DFT results

We ran r2SCAN+rVV10 on the (331) surface plane of zinc blende BP (space group F$\bar{4}$3m, #216) (remark: may be polar) and found that its surface formation energy is 2.64 J m⁻². When rhombohedral La$_6$WO$_{12}$ (space group R$\bar{3}$, #148) is calculated with r²SCAN, the D$_{calc}$ is 6.59 g/cm3, the energy above the lowest-energy combination of other phases is -14 meV/atom and the energy of cohesion is 6.96 eV/atom. We ran r²SCAN on CsTh2Te3 (space group P4/mmm) (remark: the magnetic order is undecided) and found that its net magnetic moment μ is 0.11 μB/atom. We ran r²SCAN on cubic Li$_9$Zn$_7$N$_8$ (space group F$\bar{4}$3m, #216) and found that its volume is 9.5 Å³/atom. When the (101) surface plane of tetragonal Zr$_5$Al$_{13}$Ge$_2$ (space group I4/m, #87) is calculated with r²SCAN, the surface formation energy is 1.70 J m⁻². When Be3Al4O9 (space group P-1) is calculated with r²SCAN, the bulk modulus B is 206 GPa. We ran r2SCAN+rVV10 on KLa4Te5 (space group R-3m) and found that its shear modulus is 21 GPa and its modulus of elasticity in tension is 54 GPa. When hexagonal Ti$_3$TaW$_2$C$_6$ (space group P6$_3$mc, #186) is calculated with r²SCAN, the E$_f$ is -0.69 eV/atom.